Simulation summary

Crystal & Symmetry & Theory & Result \\
\hline
ScTiIrGa & P4mm & r2SCAN meta-GGA & plasma frequency 3.47 eV; rms Fermi velocity 3.30 ×10⁵ m/s; resistivity times mean free path 14.6 ×10⁻¹⁶ Ω m²; lowest plasma frequency 3.32 eV; highest plasma frequency 3.54 eV; resistivity times mean free path along best axis 14.3 ×10⁻¹⁶ Ω m² \\
SnEu$_{2}$O$_{4}$ & Pbam & r2SCAN meta-GGA & elastic constant (C11) 217 GPa; elastic constant (C12) 103 GPa; elastic constant (C13) 84.8 GPa; elastic constant (C22) 151 GPa; elastic constant (C23) 84.1 GPa; elastic constant (C33) 197 GPa \\
Sn$_{2}$AgNaCl$_{6}$ & R3 & r2SCAN+rVV10 shifted to the HSE06 gap & refractive index at long wavelengths 1.96; electronic permittivity 3.84; refractive index at 589 nm 2.03; birefringence at long wavelengths 0.038; birefringence at 589 nm 0.048; Abbe number 19 \\
Tl5AmS4 & C2/m & r2SCAN+rVV10 & mean Bader basin volume (Tl) 31.0 Å³; mean Bader basin volume (Am) 20.1 Å³; mean Bader basin volume (S) 27.7 Å³ \\
ErNiGa & Pnma & r2SCAN meta-GGA & mean Bader basin volume (Er) 15.7 Å³; mean Bader basin volume (Ni) 17.7 Å³; mean Bader basin volume (Ga) 18.2 Å³ \\
Al$_{2}$Nb$_{3}$C & P4$_{1}$32 & r2SCAN meta-GGA & reflectance (450 nm) 49 %; reflectance (550 nm) 53 %; reflectance (633 nm) 58 %; reflectance (650 nm) 58 % \\
AgNiLa$_{2}$ & P4/mmm & r2SCAN meta-GGA & volume 24.8 Å³/atom \\
PdZr$_{6}$As$_{2}$ & P$\bar{6}$2m & r2SCAN meta-GGA & interband ε2 (0.5 eV) 57; interband ε2 (0.75 eV) 37; interband ε2 (1 eV) 32; interband ε2 (1.25 eV) 35; interband ε2 (1.5 eV) 33; interband ε2 (2 eV) 22 \\
Hf$_{5}$YN$_{6}$ & C2/m & r2SCAN meta-GGA & daylight through a 10 nm film 70 %; width of hyperbolic range 0.00 eV; mean interband ε2 from 800 to 2500 nm 7.6 \\
LuBaGe$_{4}$N$_{7}$ & P6$_{3}$mc & r2SCAN meta-GGA & mean Bader basin volume (Ba) 23.3 Å³; mean Bader basin volume (Lu) 11.9 Å³; mean Bader basin volume (Ge) 8.9 Å³; mean Bader basin volume (N) 14.5 Å³ \\
K2Cr2PuS6 & C2/m & r2SCAN meta-GGA & mean electron effective mass 3.70 m_e \\
Cu$_{6}$OF$_{11}$ & P1 & r2SCAN meta-GGA & volume 11.2 Å³/atom \\
SrLi$_{2}$KH$_{5}$ & P4/mmm & r2SCAN + spin-orbit coupling & valence spin splitting 0.00 meV; valence spin splitting coefficient α 0.00 eV Å; conduction spin splitting 0.00 meV; conduction spin splitting coefficient α 0.00 eV Å \\
CuIrLaGe$_{2}$ & I$\bar{4}$m2 & r2SCAN meta-GGA & nearest neighbours (Cu–Ge) 2.47 Å; nearest neighbours (Ir–Ge) 2.47 Å; nearest neighbours (La–Ge) 3.26 Å \\
Co$_{2}$LaSb$_{2}$ & I4/mmm & r2SCAN meta-GGA & resistivity times mean free path along worst axis 25.7 ×10⁻¹⁶ Ω m² \\
CsCl-type MgYb & - & r2SCAN meta-GGA & states at the Fermi level 1.16 per eV per atom \\
Cs2NaLuF6 & Fm-3m & r2SCAN meta-GGA & volume 18.0 Å³/atom \\
IrInSr$_{2}$O$_{6}$ double perovskite & - & r2SCAN meta-GGA & distance to the next valence band of its spin 0.00 eV \\
Zr$_{2}$HfMg$_{2}$ & I4/mmm & r2SCAN meta-GGA & absorption of a small sphere in water (400 to 700 nm) 14 μm²/μm³; absorption of a small sphere in water (700 to 1350 nm) 3.9 μm²/μm³ \\
ZnNiCrO4 & Imma & r2SCAN+U & formation energy -1.75 eV/atom \\
CaAsP & Cc & r2SCAN meta-GGA & mean Bader basin volume (Ca) 14.5 Å³; mean Bader basin volume (As) 27.3 Å³; mean Bader basin volume (P) 26.9 Å³ \\
PtRh$_{2}$Co & P4/mmm & r2SCAN meta-GGA & electrons per atom (filled shells, Co 3d) 7.5; band centre from the Fermi level (filled shells, Co 3d) -2.96 eV; electrons per atom (filled shells, Rh 4d) 8.3; band centre from the Fermi level (filled shells, Rh 4d) -2.90 eV; electrons per atom (filled shells, Pt 5d) 8.9; band centre from the Fermi level (filled shells, Pt 5d) -3.86 eV \\
Al$_{2}$Ga$_{5}$Mg$_{5}$ & C2/m & r2SCAN meta-GGA & interband ε2 (0.5 eV) 150; interband ε2 (0.75 eV) 91; interband ε2 (1 eV) 57; interband ε2 (1.25 eV) 46; interband ε2 (1.5 eV) 40; interband ε2 (2 eV) 31 \\
Cs2LiHfSb2 & Ibam & r2SCAN+rVV10 & volume 35.8 Å³/atom \\
Sn$_{4}$PtRh$_{3}$La$_{2}$ & P$\bar{4}$m2 & r2SCAN meta-GGA & width of hyperbolic range 0.00 eV; mean interband ε2 from 800 to 2500 nm 32 \\
HfLa$_{2}$CaP$_{4}$ & P2/m & r2SCAN meta-GGA & formation energy -1.55 eV/atom \\
CsBa2Zn2F9 & R3m & r2SCAN meta-GGA & mean Bader basin volume (Cs) 27.4 Å³; mean Bader basin volume (Ba) 23.1 Å³; mean Bader basin volume (Zn) 8.7 Å³; mean Bader basin volume (F) 13.5 Å³ \\
Pd$_{5}$Ba$_{2}$B$_{4}$ & C2/m & r2SCAN meta-GGA & resistivity times mean free path along worst axis 72.9 ×10⁻¹⁶ Ω m² \\
AcIn$_{2}$RbCl$_{6}$ & R3 & HSE06 hybrid DFT & calculated least direct gap 4.28 eV; calculated band gap with spin-orbit coupling 4.13 eV; calculated least direct gap with spin-orbit coupling 4.26 eV \\
HgMoO4 & C2/c & r2SCAN meta-GGA & distance to the next valence band 0.00 eV \\
Cu$_{2}$SrF$_{8}$ & C2/m & HSE06 hybrid DFT & calculated least direct gap 3.67 eV; calculated band gap with spin-orbit coupling 3.46 eV \\
Ba$_{6}$AsSe$_{2}$Br$_{3}$ & C2/m & r2SCAN+rVV10 & states at the Fermi level per eV per atom of its element (Ba 5d) 0.61; states at the Fermi level per eV per atom of its element (As 4s) 0.001; states at the Fermi level per eV per atom of its element (As 4p) 0.044; states at the Fermi level per eV per atom of its element (Se 4p) 0.027; states at the Fermi level per eV per atom of its element (Br 4p) 0.027 \\